Simulation summary

Within r2SCAN + T-matrix and Boltzmann transport, Bi on In's site in bixbyite In2O3 (Ia-3) (C2-symmetric In site, charge +2, no free-carrier scattering) (remark: this method missed its lab check on dopants that give free carriers; the defect's scattering is probably a little low) is found to have a lattice thermal conductivity at 300 K (1e17 defects/cm³) of 13.4 W/(m K), a lattice thermal conductivity at 300 K (1e18 defects/cm³) of 13.4 W/(m K), a lattice thermal conductivity at 300 K (1e19 defects/cm³) of 13.3 W/(m K), a lattice thermal conductivity at 300 K (1e20 defects/cm³) of 12.3 W/(m K) and a lattice thermal conductivity at 300 K (1e21 defects/cm³) of 8.51 W/(m K).